First-principles data

Crystal	Symmetry	Case	Theory	Result
TaNbO5	#6	at 1.5 gigapascals	HSE06@PBE	calculated smallest direct gap 4.321 eV
Sr2NbTiO6	P4/mmm	+1% biaxial strain in the (001) plane	DFT (PBEsol)	lattice constant a 5.647 Å; lattice constant c 3.950 Å; density 5.432 g/cm³; mean distance to the nearest neighbour 2.147 Å; shortest distance from Nb to its first shell of neighbours 1.975 Å; longest distance from Nb to its first shell of neighbours 2.003 Å